Q: What does optB86b-vdW on r2SCAN geometries give for dissolved Sc in RuTi (Pm-3m) (rich limits set by the pure elements or spontaneous vacancies, ignoring other compounds) (remark: the same calculation in r2SCAN missed its lab check; this route is in doubt)?
A: The equilibrium activation energy of diffusion by Ti vacancies, from its most stable site (Ru-rich) is 4.53 eV and the equilibrium activation energy of diffusion by Ti vacancies, from its most stable site (Ti-rich) is 6.06 eV.

Q: What does DFT-r2SCAN give for Ge in solid solution in pentatitanium trisilicide (P63/mcm, #193) (chemical-potential range limited by precipitation of the pure elements or by vacancies forming spontaneously, without other compounds as competing phases) (remark: this method missed its lab check; this route is in doubt)?
A: The equilibrium activation energy of diffusion by Ti vacancies, from its most stable site (Ti-rich) is 9.35 eV and the equilibrium activation energy of diffusion by Ti vacancies, from its most stable site (Si-rich) is 4.82 eV.

Q: What does RPBE on r2SCAN geometries give for In in solid solution in titanium diboride (P6/mmm, #191) (chemical-potential range limited by precipitation of the pure elements or by vacancies forming spontaneously, without other compounds as competing phases) (remark: the same calculation in r2SCAN missed its lab check; may not be converged with the cell's size; this route is in doubt)?
A: The equilibrium activation energy of diffusion by Ti vacancies, from its most stable site (Ti-rich) is 10.11 eV and the equilibrium activation energy of diffusion by Ti vacancies, from its most stable site (B-rich) is 7.00 eV.

Q: What does RPBE on r2SCAN geometries give for Sc in solid solution in titanium monosilicide (Pnma, #62) (chemical-potential range limited by precipitation of the pure elements or by vacancies forming spontaneously, without other compounds as competing phases) (remark: the same calculation in r2SCAN missed its lab check)?
A: The equilibrium activation energy of diffusion by Ti vacancies, from its most stable site (Ti-rich) is 6.07 eV and the equilibrium activation energy of diffusion by Ti vacancies, from its most stable site (Si-rich) is 4.59 eV.